CsSrRu4As4 (#123) by GGA-PBEsol → V/N 21.3 Å^3/atom